Pb2RuTaO6 (P4/mmm) / SCAN / electronic density of states near the Fermi level (within about 0.2 eV) 0.210 states/eV per atom / spin polarization near EF -93.03 % / maximum atom-resolved spin moment 0.768 Bohr magnetons
C15 GdMg2 / PBEsol / electronic density of states near the Fermi level (within about 0.2 eV) 1.232 states/eV per atom / maximum atom-resolved spin moment 6.847 Bohr magnetons
orthorhombic Ag3Cu3Sn2 (Pmm2, #25), (001) in-plane biaxial strain of -0.5% / PBEsol / electronic density of states near the Fermi level (within about 0.2 eV) 0.270 states/eV per atom / energy relative to the unstrained structure 0.404 meV/atom / average in-plane stress (σxx + σyy)/2 (tensile > 0) -0.537 GPa
monoclinic CoGe (C2/m) / LDA / electronic density of states near the Fermi level (within about 0.2 eV) 0.528 states/eV per atom
rhombohedral NbReS2Se2 (R3m, #160), +3% (0001) biaxial strain, out-of-plane dimension fixed / PBE (remark: doubtful: the average over energy may be far from the value at the Fermi level itself, and can even change the other way) / electronic density of states near the Fermi level (within about 0.2 eV) 0.662 states/eV per atom
hexagonal Mo3N4W (P-6m2, #187), +3% (0001) biaxial strain, out-of-plane dimension fixed / PBE / electronic density of states near the Fermi level (within about 0.2 eV) 0.418 states/eV per atom / energy relative to the unstrained structure 42.64 meV/atom / average in-plane stress (σxx + σyy)/2 (tensile > 0) 20.92 GPa
orthorhombic GeSiTiV (Pmm2, #25) / PBE / electronic density of states near the Fermi level (within about 0.2 eV) 0.661 states/eV per atom
orthorhombic Si4W3Zr (Pmm2, #25), uniaxial [010] strain of -0.5% / PBEsol / electronic density of states near the Fermi level (within about 0.2 eV) 0.423 states/eV per atom / energy relative to the unstrained structure 0.094 meV/atom / applied uniaxial stress (σ > 0 for tension) -0.505 GPa
Ni4Al2BiSb (Pm) / AM05 / electronic density of states near the Fermi level (within about 0.2 eV) 0.476 states/eV per atom
CrVS4 (P-6m2), +1.5% biaxial strain in the (0001) plane, other dimensions held / PBE+D3(BJ) / electronic density of states near the Fermi level (within about 0.2 eV) 0.335 states/eV per atom / spin polarization near EF -31.03 % / maximum atom-resolved spin moment 0.643 Bohr magnetons / energy relative to the unstrained structure 4.594 meV/atom / average in-plane stress (σxx + σyy)/2 (tensile > 0) 3.407 GPa
orthorhombic B2Co3Ni (Fmm2, #42), uniaxial [010] strain of -0.75% / vdW-DF-cx / electronic density of states near the Fermi level (within about 0.2 eV) 1.233 states/eV per atom / spin polarization near EF -51.08 % / maximum atom-resolved spin moment 0.793 Bohr magnetons
orthorhombic AlI2Pb2Pd3 (Imm2, #44) / optB88-vdW (remark: doubtful: the k-mesh, or the interpolation on it, may be too coarse) / electronic density of states near the Fermi level (within about 0.2 eV) 0.357 states/eV per atom
Tl2SbBi (P4/mmm), +1% uniaxial strain along [001] / PBE / electronic density of states near the Fermi level (within about 0.2 eV) 0.508 states/eV per atom / average electron speed at the Fermi level 6.443 10⁵ m/s
hexagonal BrPTi2 (P-6m2, #187), (0001) in-plane biaxial strain of +1% / PBE / electronic density of states near the Fermi level (within about 0.2 eV) 0.711 states/eV per atom / average electron speed at the Fermi level 2.079 10⁵ m/s / energy relative to the unstrained structure 1.704 meV/atom / average in-plane stress (σxx + σyy)/2 (tensile > 0) 1.623 GPa
hexagonal C3NbTa2 (P-6, #174) / PW91 / electronic density of states near the Fermi level (within about 0.2 eV) 0.666 states/eV per atom
trigonal Hf2S5TeZr (P3m1, #156), (0001) in-plane biaxial strain of +2.4% / PBE+D3(BJ) (remark: doubtful) / electronic density of states near the Fermi level (within about 0.2 eV) 0.135 states/eV per atom